Computed values

Ta2VRh (space group P42/mmc), Sc substituting for Ta, 1 in 16 | HSE | average DOS within approximately ±0.4 eV of the Fermi level: 0.499 states/eV per atom
BaLaPd2Ga2, (11-20) film, approx. thickness 9 Å, Pb instead of the outermost Ga | WC | electron work function: 3.10 eV
HfPd2Au6, (100) film, film thickness ~12 Å, plane indexed on the ordered lattice, Cu replacing the outermost Au atoms | r²SCAN | electron work function: 4.51 eV
Ta3W2Ru (space group P4/mmm), (110) surface, 9.0 Å film | r²SCAN | electron work function: 4.71 eV
UNi4Zn (space group F-43m, no. 216), neutral U antisite on the Zn site, 24-site supercell | GGA-PBEsol | mean outward NN displacement Δr around the defect: 0.005 Å | maximum change in position of a host atom: 0.121 Å
(100) MnAg3Se4 surface (space group I-42m, no. 121), t_film = 14.6 Å | HSE (remark: doubtful: this k-mesh is coarse for a metal) | electron work function: 5.89 eV
PtNi3GeSi3 (space group R3, no. 146), As replacing Ge, substitution level 1/4 | r²SCAN | substitutional energy: 0.47 eV
KTl2Br3 (space group C2/m, no. 12), Cl replacing Br (site 2 of 2), substitution level 1/15 | AM05 (remark: doubtful: it includes the strain energy of another functional's geometry) | substitutional energy: -0.21 eV
4H-tin disulfide, Mo replacing Sn, substitution level 1/8 | r2SCAN+rVV10 | total magnetic moment per cell: 2 μ_B | maximum spin magnetic moment on a single atom: 1.363 μ_B
Ti10TaNbSb4 (space group I-42m, no. 121) | PET-MAD-S 1.6 (machine-learned potential) | formation energy per atom: -0.43 eV/atom
Pd2Te3Se (space group P21, no. 4), neutral Pd monovacancy (next to 2 Se and 4 Te), supercell size: 24 atoms, reference: pure elements | HSE (remark: doubtful: it includes the strain energy of another functional's geometry) | formation energy: 0.83 eV
La2PtPd (space group R-3m), (11-20) surface, 6.3 Å film | r²SCAN | average nearest-neighbor distance: 2.925 Å | distance between the top and bottom atomic planes of the slab: 4.178 Å | shortest interatomic distance: 2.888 Å
TaCo2In (space group Fm-3m, no. 225) | GGA-PBEsol | formation energy per atom: -0.14 eV/atom
Cd3Zn3Se2Te4 (space group P3m1, no. 156), In replacing Zn (site 2 of 3), substitution level 1/9 | r²SCAN | cell length a: 4.402 Å | c-axis length: 21.73 Å | ⟨d⟩ from the doped site to its 4 NNs: 2.886 Å | relative variation of the volume per atom: 2.065 %
WPd2 (space group Immm, no. 71) | HSE | average DOS within approximately ±0.4 eV of the Fermi level: 0.421 states/eV per atom
MgTi5 (space group P-6m2, no. 187) | HISS | average DOS within approximately ±0.2 eV of the Fermi level: 0.476 states/eV per atom
Ti5Rh (space group P4/mmm, no. 123), W replacing Ti (next to 1 Rh and 12 Ti), substitution level 1/20 | HSE | substitutional energy: 0.23 eV
(110) Zr2CoGe surface (space group P21/m, no. 11), t_film = 9.0 Å | r²SCAN | average nearest-neighbor distance: 2.504 Å | distance between the top and bottom atomic planes of the slab: 8.598 Å | shortest interatomic distance: 2.351 Å
(11-20) InGa3N2As2 surface (space group P3m1, no. 156), t_film = 5.4 Å | GGA-PBEsol | ionisation energy: 5.09 eV
Sn2Ge5 (space group Cm, no. 8), P replacing Ge (site 3 of 10), substitution level 1/30 | PET-OMAD-S (machine-learned potential) | substitutional energy: 0.02 eV
HfFe4Ge2 (space group P42/mnm, no. 136), neutral Fe monovacancy, supercell size: 28 atoms, reference: pure elements | r²SCAN | formation energy: 0.63 eV
Pb4SeS3 (space group Cmmm, no. 65) | SevenNet-0 (machine-learned potential) | bulk modulus K: 48 GPa
InGaP2 (space group Cm), (010) surface, 10.0 Å film | HSE | calculated energy band gap: 1.69 eV [experimental value: bulk InGaP2 (phase not stated): band gap 1.8 eV]
Hf3AlC (space group Cmcm, no. 63) | r²SCAN | formation energy per atom: -0.71 eV/atom
MgZn3Se2TeS (space group Cm, no. 8) | GGA-PBEsol | polycrystalline longitudinal elastic wave velocity v_l: 4.353 km s⁻¹ | isotropic aggregate V_S: 2.227 km s⁻¹ | elastic-constant Debye temperature T_D: 258.1 K
(010) La2NiAu2 surface (space group C2/m, no. 12), t_film = 4.0 Å | r2SCAN+rVV10 (remark: doubtful: it includes the strain energy of another functional's geometry) | surface energy γ: 1.22 J/m²
PdIn (space group Pm-3m), Al substituting for In, 1 in 16 | vdW-DF2 | substitutional energy: -0.71 eV
LaY3Po4 (space group Pm-3m, no. 221), Bi replacing Po (next to 2 La and 4 Y), substitution level 1/16 | BEEF-vdW | average DOS within approximately ±0.4 eV of the Fermi level: 0.796 states/eV per atom
ZrWO4 (space group I41/amd, no. 141) | PET-OMAD-S (machine-learned potential) | lowest zone-center optical phonon frequency (negative if imaginary): 62.26 cm^-1
(001) PuPt surface (space group Cmcm, no. 63), t_film = 8.5 Å | DFT-LDA | magnetic moment: 2.69 Bohr magnetons per atom
Rb2NaScBr6 (space group I4/m, no. 87), neutral native Br interstitial, supercell size: 30 atoms, reference: pure elements | PET-OMat-S (machine-learned potential) | formation energy: 0.78 eV
BaSr2In3 (space group P4/mmm, no. 123) | GGA-PBEsol | bulk modulus K: 30 GPa